Simulation summary

We ran r2SCAN+rVV10 on Ge-doped rocksalt AlN with Ge on 6.25% of cation sites and charge-compensating cation vacancies on 2.08% (stress-free, one quasi-random Al44Ge3N48 cell) and found that its mean Bader charge of Al is 2.54 e, its mean Bader charge of Ge is 2.21 e and its mean Bader charge of N is -2.47 e. We ran r2SCAN+rVV10 on HfO2:(Al,Nb) in the polar Pca2₁ phase, on 6.25% and 6.25% of cation sites respectively ((001) film at -2% biaxial strain, one quasi-random Hf28Al2Nb2O64 cell) and found that its mean Bader charge of Al is 2.60 e, its mean Bader charge of Hf is 2.72 e, its mean Bader charge of Nb is 2.88 e and its mean Bader charge of O is -1.36 e. When wurtzite Al0.67Sc0.33N with B on 4.17% of the cation sites (stress-free, one quasi-random Al30Sc16B2N48 cell) is calculated with r2SCAN+rVV10, the mean Bader charge of Al is 2.49 e, the mean Bader charge of Sc is 1.88 e, the mean Bader charge of B is 2.23 e and the mean Bader charge of N is -2.28 e. When sphalerite-type Al0.83Sc0.17N with Y occupying 16.7% of the cation sublattice (stress-free, one quasi-random Al32Sc8Y8N48 cell) is calculated with r2SCAN+rVV10, the mean Bader charge of Al is 2.48 e, the mean Bader charge of Sc is 1.85 e, the mean Bader charge of Y is 1.94 e and the mean Bader charge of N is -2.28 e. We ran r2SCAN+rVV10 on wz-AlN:Zn,Mo with 37.5% Zn and 12.5% Mo as percentages of all cation sites (stress-free, one quasi-random Al24Zn18Mo6N48 cell) (remark: only r2SCAN+rVV10 found the lowest electronic state; an electronic state is unsure) and found that its mean Bader charge of Al is 2.50 e, its mean Bader charge of Zn is 1.11 e, its mean Bader charge of Mo is 2.20 e and its mean Bader charge of N is -1.94 e. When monoclinic (P21/c) Hf0.5Zr0.5O2 with Al on 6.25% of the cation sites and Ta on 6.25% of the cation sites (clamped to the polar phase's (001) plane at +2% biaxial strain, in its own lowest orientation, one quasi-random Hf14Zr14Al2Ta2O64 cell) is calculated with r2SCAN+rVV10, the mean Bader charge of Al is 2.60 e, the mean Bader charge of Hf is 2.72 e, the mean Bader charge of Zr is 2.68 e, the mean Bader charge of Ta is 3.04 e and the mean Bader charge of O is -1.36 e. When Zn/Ti co-doped zinc-blende AlN (12.5% Zn and 12.5% Ti, as fractions of cation sites) (stress-free, one quasi-random Al36Zn6Ti6N48 cell) is calculated with r2SCAN+rVV10, the mean Bader charge of Al is 2.49 e, the mean Bader charge of Ti is 2.02 e, the mean Bader charge of Zn is 1.08 e and the mean Bader charge of N is -2.26 e. When wz-AlN:Sr,Ti with 4.17% Sr and 4.17% Ti as percentages of all cation sites (stress-free, one quasi-random Al44Sr2Ti2N48 cell) is calculated with r2SCAN+rVV10, the mean Bader charge of Al is 2.50 e, the mean Bader charge of Sr is 1.40 e, the mean Bader charge of Ti is 2.05 e and the mean Bader charge of N is -2.43 e. We ran r2SCAN+rVV10 on polar orthorhombic (Pca21) Hf0.5Zr0.5O2 with Al on 12.5% of the cation sites and compensating vacancies on 3.12% of the O sites ((001) film at 0% biaxial strain, one quasi-random Hf14Zr14Al4O62 cell) (remark: a more distorted form of the stress-free polar phase is lower) and found that its mean Bader charge of Al is 2.59 e, its mean Bader charge of Hf is 2.72 e, its mean Bader charge of Zr is 2.68 e and its mean Bader charge of O is -1.39 e. We ran r2SCAN+rVV10 on wurtzite Al0.75Sc0.25N with O on 6.25% of the anion sites and compensating vacancies on 2.08% of the cation sites ((0001) film at +1% biaxial strain, one quasi-random Al35Sc12N45O3 cell) and found that its mean Bader charge of Al is 2.50 e, its mean Bader charge of Sc is 1.91 e, its mean Bader charge of N is -2.34 e and its mean Bader charge of O is -1.60 e. We ran r2SCAN+rVV10 on layered hexagonal AlN co-doped with 25 cat% Zn and 25 cat% Zr, held flat (stress-free, one quasi-random Al24Zn12Zr12N48 cell) and found that its mean Bader charge of Al is 2.51 e, its mean Bader charge of Zn is 1.12 e, its mean Bader charge of Zr is 2.31 e and its mean Bader charge of N is -2.11 e. We ran r2SCAN+rVV10 on Be-doped zincblende Al0.75Sc0.25N (6.25% cation substitution) with charge-compensating vacancies on 2.08% of the N sites (stress-free, one quasi-random Al33Sc12Be3N47 cell) and found that its mean Bader charge of Al is 2.48 e, its mean Bader charge of Sc is 1.85 e, its mean Bader charge of Be is 1.71 e and its mean Bader charge of N is -2.33 e.